Calculated properties

| Crystal | Method | Energy from the start [eV] |
|---|---|---|
| Si: silicon with 2 O and 1 Si added, structure 73e08c | PBEsol | -0.14 |